DFT results

According to ωB97M-V//ωB97X-D3(BJ), the removal of one neutral hydrogen atom from a free, rearranged Si(O)H⁺ ion to leave SiO⁺ (remark: not checked against measurements) has a dissociation energy at 0 K of 6.31 eV. At the HSE06 on r²SCAN+rVV10 geometries level, a slab model of the orthorhombic Pca21 Hf0.5Zr0.5O2 (010) surface (free-standing, 3 cation layers) (polarization along the c axis, alternating Hf/Zr layers, bare surfaces) (remark: not checked against measurements; it may have no barrier to the lower form; only metastable) shows a surface energy σ (mean of both faces) of 2.15 J m⁻², a ΔE_tot w.r.t. the bulk P21/c phase of 1252.3 meV per cation and an absolute difference in E_vac between the top and bottom surfaces of 0.11 eV. At the rev-vdW-DF2 level, Ti(N(CH3)2)2NCl adsorbed on N/Ti-terminated TiN(100) shows a shortest adsorbate-to-substrate Ti–N bond distance of 1.97 Å, a minimum Ti-Ti bond length between adsorbate and surface of 2.77 Å, a shortest adsorbate-to-substrate N–Ti bond distance of 1.83 Å, a shortest adsorbate-to-substrate Cl–Ti bond distance of 2.56 Å, a longest Ti–N bond in the adsorbed species of 2.19 Å and an intra-adsorbate C–N bond length of 1.47 Å. According to r2SCAN, interstitial arsenic in boron nitride [#216] (remark: the guest may have taken a host atom's site) has an arsenic Bader net charge at a total defect charge of +3 of 2.22 e, an arsenic Bader net charge at a total defect charge of +1 of 1.75 e, an arsenic Bader net charge at a total defect charge of 0 of -0.85 e and an arsenic Bader net charge at a total defect charge of -1 of -0.67 e. According to r²SCAN on r²SCAN+rVV10 geometries, reacted InMe3 (split into CH3In (on W) and 2 × CH3 (on W)) on clean (110) surface of tungsten (areal coverage of 0.88 per square nanometer) (remark: other products may be lower) has a work function (WF) of the surface with the adsorbed species of 4.32 eV. At the r2SCAN level, an O atom (bonded to 1 In, 1 Ga and 1 Zn; 3.66 Å from the defect) at interstitial H (charge +1; as a hydroxyl; nearest metals Ga at 2.4 Å, Zn at 2.5 Å, Ga at 3.2 Å, In at 3.3 Å and In at 3.6 Å) in amorphous mixed oxide of indium, gallium and zinc in the atomic proportions 1:1:2 (remark: such values missed their lab check; a learned potential made the glass) shows an electric quadrupole coupling constant C_Q of the O-17 nucleus of 4.19 MHz and an electric field gradient asymmetry parameter of 0.40. At the RPBE//r²SCAN+rVV10 level, the ligand transfer O* + NbF5 → O-NbF4* + F*, which hands F to a top Ti atom (originally bonded to 5 O) on adsorbate-free rutile-type TiO2(110) (1.15 nm² surface cell) (remark: not checked against measurements; a higher saddle may lie on the way; sensitive to the slab's thickness) shows an activation energy from the adsorbed state of -0.06 eV, a saddle-point energy relative to the separated reactants of -0.02 eV, an energy barrier for the back reaction of 0.26 eV and an overall energy barrier (largest energy rise from any state to any later state) of 0.04 eV. At the RPBE//rev-vdW-DF2 level, the reaction cod* + O* → cyclo[CH2CH2CHCHCH2CHCHCH]* + OH* on Rh(211) (cod: 1,5-cyclooctadiene) (remark: not checked against measurements) shows a ΔE of reaction with adsorbates at infinite separation of -0.28 eV. According to r2SCAN, an O atom (bonded to 1 In and 3 Ga at 1.92 to 2.54 Å) in amorphous InGaZnO4 (cooled at 270 K/ps) (defect-free, quenched sample 4) (remark: such values missed their lab check; a learned potential made the glass) has an electric quadrupole coupling constant C_Q of the O-17 nucleus of 2.34 MHz and an electric field gradient asymmetry parameter of 0.20. According to r²SCAN+rVV10, Ta-doped Mo(110) with 0.25 ML Ta substituted in the surface layer (remark: the added element's arrangement is assumed) has a work function of 4.79 eV. According to transition-state theory on RPBE//r²SCAN+rVV10, the etch step *RuO3 + *Cl → RuO3Cl(g) (the Ru is an adatom, and takes Cl from the terrace) on Ru(0001) with 1.0 Cl/nm² on the terrace (1.01 nm² surface cell) (remark: not checked against measurements; a higher saddle may lie on the way; a lower path may exist; a structure isn't fully relaxed; the products lie above the transition state) has a base-10 logarithm of the rate constant over the barrier, in s⁻¹, at 25 °C of -6.9, a base-10 logarithm of the rate constant over the barrier, in s⁻¹, at 250 °C of 1.8 and a base-10 logarithm of the rate constant over the barrier, in s⁻¹, at 600 °C of 6.5. According to PBEsol ΔSCF on r²SCAN geometries, a magnesium atom occupying a zirconium lattice site in m-zirconium dioxide (charge -2, atom: Zr with 7 O at 1.98 to 2.33 Å, 3.8 Å from the defect) (remark: such values missed their lab check, which had only other elements) has a ΔEB(Zr 3d) relative to the perfect crystal of -0.48 eV.